Nb4Co2C (Fd-3m): theory against experiment

Lattice constant a
- expt.: 11.63 Å (eta (filled Ti2Ni type))
- calculated, PBE: 11.71 Å